First-principles data

PBEsol+DMFT run on YNi4Sn [Cmmm] finished: maximum dynamically screened moment of a d shell in the paramagnetic state = 0.090 Bohr magnetons, largest unscreened (instantaneous) d-shell local moment = 1.003 Bohr magnetons, effective mass enhancement = 1.417
PBEsol+DMFT run on Mo₃N [R-3c], on the lattice of Ti3N finished: maximum dynamically screened moment of a d shell in the paramagnetic state = 0.094 Bohr magnetons, largest unscreened (instantaneous) d-shell local moment = 1.783 Bohr magnetons, effective mass enhancement = 1.148
PBEsol+DMFT run on LiCaRuGa₃ [R3m], -1.5% biaxial strain in the (0001) plane finished: maximum dynamically screened moment of a d shell in the paramagnetic state = 0.127 Bohr magnetons, largest unscreened (instantaneous) d-shell local moment = 1.450 Bohr magnetons, effective mass enhancement = 1.098
PBEsol+DMFT run on Rh₂Cu₃ [I4/mmm], at 8 GPa finished: maximum dynamically screened moment of a d shell in the paramagnetic state = 0.241 Bohr magnetons, largest unscreened (instantaneous) d-shell local moment = 1.219 Bohr magnetons, effective mass enhancement = 1.279
PBEsol+DMFT run on CoGaSn [F-43m] finished: maximum dynamically screened moment of a d shell in the paramagnetic state = 0.151 Bohr magnetons, largest unscreened (instantaneous) d-shell local moment = 1.339 Bohr magnetons, effective mass enhancement = 1.295
PBEsol+DMFT run on TiSe₂ [P4₂/mnm] finished: maximum dynamically screened moment of a d shell in the paramagnetic state = 0.020 Bohr magnetons, largest unscreened (instantaneous) d-shell local moment = 1.499 Bohr magnetons, effective mass enhancement = 1.105
PBEsol+DMFT run on Fe₆AlGe [P4/mmm] finished: maximum dynamically screened moment of a d shell in the paramagnetic state = 1.718 Bohr magnetons, largest unscreened (instantaneous) d-shell local moment = 2.288 Bohr magnetons
PBEsol+DMFT run on CsInRuH₆ [P312] finished: maximum dynamically screened moment of a d shell in the paramagnetic state = 0.000 Bohr magnetons, largest unscreened (instantaneous) d-shell local moment = 1.293 Bohr magnetons
PBEsol+DMFT run on FePd2Cu [P4/mmm], +0.75% uniaxial strain along [001] finished: maximum dynamically screened moment of a d shell in the paramagnetic state = 2.876 Bohr magnetons, largest unscreened (instantaneous) d-shell local moment = 3.001 Bohr magnetons
PBEsol+DMFT run on NbMoVCrC2 [P4mm] finished: maximum dynamically screened moment of a d shell in the paramagnetic state = 0.208 Bohr magnetons, largest unscreened (instantaneous) d-shell local moment = 1.926 Bohr magnetons, effective mass enhancement = 1.173
PBEsol+DMFT run on PtCo3Al4 [P4/mmm] finished: maximum dynamically screened moment of a d shell in the paramagnetic state = 0.123 Bohr magnetons, largest unscreened (instantaneous) d-shell local moment = 1.320 Bohr magnetons, effective mass enhancement = 1.301
PBEsol+DMFT run on Ni₄LiSb [C2/m] finished: maximum dynamically screened moment of a d shell in the paramagnetic state = 0.147 Bohr magnetons, largest unscreened (instantaneous) d-shell local moment = 0.991 Bohr magnetons, effective mass enhancement = 1.676
PBEsol+DMFT run on BaTiP₂S₈ [P-3] finished: maximum dynamically screened moment of a d shell in the paramagnetic state = 0.000 Bohr magnetons, largest unscreened (instantaneous) d-shell local moment = 1.441 Bohr magnetons
PBEsol+DMFT run on Zr₃RhPd₂Al₃ [P-62m] finished: maximum dynamically screened moment of a d shell in the paramagnetic state = 0.036 Bohr magnetons, largest unscreened (instantaneous) d-shell local moment = 1.137 Bohr magnetons, effective mass enhancement = 1.011
PBEsol+DMFT run on 1T-NbSe2 [P-3m1] finished: maximum dynamically screened moment of a d shell in the paramagnetic state = 0.179 Bohr magnetons, largest unscreened (instantaneous) d-shell local moment = 1.715 Bohr magnetons, effective mass enhancement = 1.131
PBEsol+DMFT run on Ni₅Sb [Cmmm] finished: maximum dynamically screened moment of a d shell in the paramagnetic state = 0.174 Bohr magnetons, largest unscreened (instantaneous) d-shell local moment = 1.007 Bohr magnetons, effective mass enhancement = 1.737
PBEsol+DMFT run on ZrNi₂Si₂ [I4/mmm] finished: maximum dynamically screened moment of a d shell in the paramagnetic state = 0.054 Bohr magnetons, largest unscreened (instantaneous) d-shell local moment = 0.966 Bohr magnetons, effective mass enhancement = 1.143
PBEsol+DMFT run on A15 V₃Sn finished: maximum dynamically screened moment of a d shell in the paramagnetic state = 0.400 Bohr magnetons, largest unscreened (instantaneous) d-shell local moment = 1.958 Bohr magnetons, effective mass enhancement = 1.425
PBEsol+DMFT run on Pd₂AuIn [P4/mmm] finished: maximum dynamically screened moment of a d shell in the paramagnetic state = 0.000 Bohr magnetons, largest unscreened (instantaneous) d-shell local moment = 0.666 Bohr magnetons, effective mass enhancement = 1.015
PBEsol+DMFT run on Sc₄HfTaCo₆ [I4/mmm] finished: maximum dynamically screened moment of a d shell in the paramagnetic state = 0.404 Bohr magnetons, largest unscreened (instantaneous) d-shell local moment = 1.467 Bohr magnetons, effective mass enhancement = 1.663
PBEsol+DMFT run on TaW₂Mo₅ [I4/mmm] finished: maximum dynamically screened moment of a d shell in the paramagnetic state = 0.066 Bohr magnetons, largest unscreened (instantaneous) d-shell local moment = 1.752 Bohr magnetons, effective mass enhancement = 1.067
PBEsol+DMFT run on Fe₂IrZn [P4/mmm] finished: maximum dynamically screened moment of a d shell in the paramagnetic state = 2.316 Bohr magnetons, largest unscreened (instantaneous) d-shell local moment = 2.602 Bohr magnetons
PBEsol+DMFT run on Ru₂IrAg [Pmmm] finished: maximum dynamically screened moment of a d shell in the paramagnetic state = 0.207 Bohr magnetons, largest unscreened (instantaneous) d-shell local moment = 1.597 Bohr magnetons, effective mass enhancement = 1.215
PBEsol+DMFT run on Hf₃VSi₄ [Pmmm] finished: maximum dynamically screened moment of a d shell in the paramagnetic state = 0.287 Bohr magnetons, largest unscreened (instantaneous) d-shell local moment = 1.836 Bohr magnetons, effective mass enhancement = 1.127
PBEsol+DMFT run on AlVO₄ [P2/c] finished: maximum dynamically screened moment of a d shell in the paramagnetic state = 0.000 Bohr magnetons, largest unscreened (instantaneous) d-shell local moment = 1.440 Bohr magnetons
PBEsol+DMFT run on Y₂RhSi [Amm2] finished: maximum dynamically screened moment of a d shell in the paramagnetic state = 0.036 Bohr magnetons, largest unscreened (instantaneous) d-shell local moment = 1.181 Bohr magnetons, effective mass enhancement = 1.022
PBEsol+DMFT run on Hf₃NbC₂N₂ [P4/mmm] finished: maximum dynamically screened moment of a d shell in the paramagnetic state = 0.092 Bohr magnetons, largest unscreened (instantaneous) d-shell local moment = 1.649 Bohr magnetons, effective mass enhancement = 1.038
PBEsol+DMFT run on Rb₂CrF₅ [P4/mmm], +3% biaxial strain in the (001) plane finished: maximum dynamically screened moment of a d shell in the paramagnetic state = 2.923 Bohr magnetons, largest unscreened (instantaneous) d-shell local moment = 3.006 Bohr magnetons
PBEsol+DMFT run on CaCo₂SiSb [I4mm], -1.2% biaxial strain in the (001) plane finished: maximum dynamically screened moment of a d shell in the paramagnetic state = 0.155 Bohr magnetons, largest unscreened (instantaneous) d-shell local moment = 1.366 Bohr magnetons, effective mass enhancement = 1.336
PBEsol+DMFT run on Sc₂HfPd [P4/mmm], on the lattice of Sc2HfCu finished: maximum dynamically screened moment of a d shell in the paramagnetic state = 0.016 Bohr magnetons, largest unscreened (instantaneous) d-shell local moment = 0.743 Bohr magnetons, effective mass enhancement = 1.003
PBEsol+DMFT run on CrAs₂ [P6₃/mmc] finished: maximum dynamically screened moment of a d shell in the paramagnetic state = 0.292 Bohr magnetons, largest unscreened (instantaneous) d-shell local moment = 2.053 Bohr magnetons, effective mass enhancement = 1.473
PBEsol+DMFT run on HfTi₃N₂ [Amm2] finished: maximum dynamically screened moment of a d shell in the paramagnetic state = 0.082 Bohr magnetons, largest unscreened (instantaneous) d-shell local moment = 1.551 Bohr magnetons, effective mass enhancement = 1.154